Computed values

At the PET-OMAD-S (machine-learned potential) level, ordered Al0.5Ga0.5As0.5P0.5 (Pmm2) (under biaxial strain of -2.4% in the (010) plane) shows an energy relative to the unstrained cell of 11.90 meV/atom and a mean in-plane stress, positive in tension of -3.726 GPa.
At the GFN1-xTB (tight binding) level, ordered W0.75Mo0.25Se1.75Te0.25 (P3m1) (+3% uniaxial deformation along [1-100]) shows an energy relative to the unstrained cell of 8.276 meV/atom and a uniaxial stress, positive in tension of 4.454 GPa.
According to revPBE, As2 O1 Sr4 (I4/mmm) (+3% uniaxial deformation along [110]) has an energy relative to the unstrained cell of 5.773 meV/atom and a uniaxial stress, positive in tension of 2.099 GPa.
At the MACE-MPA-0 (machine-learned potential) level, PdSe2 (palladium diselenide) (Pa-3) (under biaxial strain of -1% in the (111) plane) shows an energy relative to the unstrained cell of 1.346 meV/atom and a mean in-plane stress, positive in tension of -1.074 GPa.